{"compound": "LaGe", "space_group": "Cmcm", "system": "(0 1 0) face, slab: large", "method": "RPBE", "DFT (RPBE) adsorption energy for H* [eV]": -0.39}
{"compound": "MoPt2", "space_group": "P2/m", "system": "(001) surface", "method": "RPBE", "DFT (RPBE) adsorption energy for H* [eV]": -0.05, "E_ads of OH (RPBE) [eV]": 1.12, "RPBE-calculated ΔE_ads(H) − ΔE_ads(OH) [eV]": -1.17}
{"compound": "TiHf₅C₆", "space_group": "C2/m", "method": "RPBE", "DFT (RPBE) adsorption energy for H* [eV]": -0.44, "DFT (RPBE) adsorption energy for O* [eV]": 0.02, "RPBE adsorption energy difference E_ads(H) − E_ads(O) [eV]": -0.45}
{"compound": "Ni₁₄Nb₂Ta₂TiTe", "space_group": "P4̄m2", "system": "(0 0 1) face", "method": "RPBE", "DFT (RPBE) adsorption energy for H* [eV]": -0.02, "DFT (RPBE) adsorption energy for S* [eV]": 1.13, "RPBE adsorption energy difference E_ads(H) − E_ads(S) [eV]": -1.16}
{"compound": "TaTi₃C₄", "space_group": "C2/m", "method": "RPBE", "DFT (RPBE) adsorption energy for H* [eV]": -0.09}
{"compound": "V₂MnO₄", "space_group": "Fd3̄m", "system": "(3 1 1) face, slab: large", "method": "RPBE", "DFT (RPBE) adsorption energy for H* [eV]": -0.76}
{"compound": "Zn2Hf5N4", "space_group": "P63/mmc", "system": "(0001) surface, slab: large", "method": "RPBE", "DFT (RPBE) adsorption energy for H* [eV]": -0.28}
{"compound": "NiMo₃Ge₄", "space_group": "R3", "system": "(101̄1) face, slab: large", "method": "RPBE", "DFT (RPBE) adsorption energy for H* [eV]": -0.15, "DFT (RPBE) adsorption energy for N* [eV]": -0.11, "RPBE adsorption energy difference E_ads(H) − E_ads(N) [eV]": -0.04}
{"compound": "Al₆ZnRu₅", "space_group": "Immm", "system": "(1 0 0) face", "method": "RPBE", "DFT (RPBE) adsorption energy for H* [eV]": -0.46, "DFT (RPBE) adsorption energy for S* [eV]": -1.59, "RPBE adsorption energy difference E_ads(H) − E_ads(S) [eV]": 1.13}
{"compound": "FeSc₃C₄", "space_group": "Immm", "system": "(0 0 1) face, slab: large", "method": "RPBE", "DFT (RPBE) adsorption energy for H* [eV]": -0.65}
{"compound": "MnN", "space_group": "Cm", "system": "(0 1 0) face", "method": "RPBE", "DFT (RPBE) adsorption energy for H* [eV]": -0.56, "E_ads of OH (RPBE) [eV]": 0.21, "RPBE-calculated ΔE_ads(H) − ΔE_ads(OH) [eV]": -0.77}
{"compound": "inverse Heusler NiFe₂Si", "system": "(1 1 0) face", "method": "RPBE", "DFT (RPBE) adsorption energy for H* [eV]": -0.56, "E_ads of CH₃ (RPBE) [eV]": 0.72, "RPBE-calculated ΔE_ads(H) − ΔE_ads(CH₃) [eV]": -1.28}